{"compound": "ScMgTmCS₂ (01-12) surface", "space_group": "P3m1", "system": "against: TiO2", "method": "band alignment in G0W0 (on r²SCAN's bands)", "remark": "4f levels left out", "one-shot GW hole barrier ΔE_v from TiO₂ (rutile) [eV]": -3.28, "G0W0 quasiparticle barrier height min(Φ_e, Φ_h) from TiO₂ (rutile) [eV]": -3.28}